[optB88-vdW] SnSb (I-4m2), (100) surface, 12.1 Å film: surface energy σ = 0.45 J/m^2
[PBEsol] cubic CuSe2, (001) facet, 12.1 Å thin film: surface energy σ = 0.27 J/m^2